r²SCAN run on ordered In0.5Al0.5S (space group C2/m), N incorporated on the S sublattice (N_S) (2-fold site), 1 out of 16 finished: lattice constant a = 10.73 Å, lattice constant b = 5.724 Å, lattice constant c = 6.685 Å, mean distance from the doped site to its 2 nearest neighbours = 1.800 Å, change in volume per atom = 0.351 %
r²SCAN run on Pd-Au-In compound Pd2Au4In3 (space group C2/c), (0 0 1) facet, 10.2 Å thick finished: density of states within about 0.2 eV of the Fermi level = 0.276 states/eV per atom
OFR2 run on Pt4Si (space group P4/nmm), neutral Pt vacancy (12-fold site), 40-atom cell finished: density of states within about 0.4 eV of the Fermi level = 0.663 states/eV per atom
SG4 run on La-Rh-Ni-Ga compound LaRh2NiGa4 (space group R-3m), neutral vacant La site (Va_La), cell size N_atoms = 32 finished: density of states within about 0.4 eV of the Fermi level = 0.479 states/eV per atom
HSE run on Mn2Ni4Zn3 (space group C2/m), (110) surface, 9.9 Å film (remark: doubtful) finished: work function = 4.05 eV
r²SCAN run on gadolinium ruthenium oxide GdRuO4 (space group P2_1/c) (remark: not the ground state) finished: net magnetic moment = 1.66 μB per atom
GGA-PBEsol run on calcium palladium hydride Ca2PdH4 (space group I4/mmm) finished: theoretical widest gap near the Fermi level = 0.400 eV, theoretical gap between filled and empty levels = 0.400 eV
PET-MAD-S 1.6 (machine-learned potential) run on SrAl2Ge2 (space group Fmmm) (remark: doubtful: it relaxed to a cell whose proportions differ from the given one's by over 8%) finished: shear modulus (Hill average) = 19.93 GPa, Young's modulus (Hill average) = 52.99 GPa, Poisson's ratio (Hill average) = 0.330, longitudinal speed of sound in a polycrystal = 4.256 km/s, transverse speed of sound in a polycrystal = 2.146 km/s, elastic Debye temperature = 255.6 K
r²SCAN run on manganese antimonide Mn3Sb2 (space group R-3m), (10-11) facet, 9.0 Å thick finished: density of states within about 0.2 eV of the Fermi level = 0.442 states/eV per atom, spin polarisation near the Fermi level = -14.12 %, largest spin moment on one atom = 4.188 μB
LDA run on Cu3SbSe4 (space group I-42m), Sc incorporated on the Sb sublattice (Sc_Sb), 1 out of 4 (remark: doubtful: it includes the strain energy of another functional's geometry) finished: substitution energy = -3.08 eV
SCAN+rVV10 run on Ta-W-Au compound TaWAu (space group P4/nmm), (1 0 0) facet, 6.6 Å thick finished: work function = 4.34 eV
GGA-PBEsol run on ScRuAl5 (space group P4/mmm) finished: density of states within about 0.4 eV of the Fermi level = 0.377 states/eV per atom
r²SCAN run on ordered In0.4Al0.6P0.4As0.6 (space group Imm2), (1 0 0) facet, 6.1 Å thick finished: theoretical smallest direct gap = 0.909 eV
r2SCAN+rVV10 run on Ti3Cu2Al4 (space group C2/m), (010) surface, 8.5 Å film finished: work function = 4.59 eV
GGA-PBEsol run on In4AlPSb4 (space group R3m), neutral P-on-In antisite (site 2 of 4), 30-atom cell, from the pure elements finished: formation energy = 2.12 eV
SCAN run on lutetium vanadate (space group C2/c), Se incorporated on the vanadium sublattice (Se_V), 1 out of 4 finished: theoretical gap between filled and empty levels = 0.881 eV
HISS run on Y2CuO4 (space group I4/mmm) finished: theoretical band gap = 0.00 eV
GGA-PBEsol run on hafnium rhodium carbide Hf2Rh6C (space group Fm-3m), neutral vacant C site (Va_C), 36-atom cell, chemical potentials of the pure elements finished: formation energy = 0.60 eV
r²SCAN run on AlB2-type HfB2 (space group P6/mmm), (10-11) surface, 10.6 Å film finished: theoretical band gap = 0.00 eV [lab value: bulk HfB2 (P6/mmm): band gap 0 eV (a metal, no gap)]
GGA-PBEsol run on Sc-Ir-Rh compound Sc4Ir2Rh (space group R-3m), (10-11) facet, 7.6 Å thick finished: density of states within about 0.2 eV of the Fermi level = 0.716 states/eV per atom
PET-OMat-S (machine-learned potential) run on palladium nickel phosphide PdNi2P (space group Cmcm), (0 1 0) facet, 8.3 Å thick finished: surface energy = 1.46 J/m²
GGA-PBEsol run on MgCd3HgTe5 (space group Cm) finished: volume = 34.1 Å³ per atom
r2SCAN+D3(BJ) run on zirconium trisulphide (space group P2_1/m), Zn incorporated on the S sublattice (Zn_S) (site 2 of 3), 1 out of 36 (remark: doubtful: the k-mesh, or the interpolation on it, may be too coarse) finished: substitution energy = 0.62 eV
HSE run on Sr-Cu-Ga compound Sr3Cu2Ga7 (space group C2/m), (1 0 0) facet, 4.6 Å thick (remark: doubtful: it includes the strain energy of another functional's geometry) finished: surface energy = 0.70 J/m²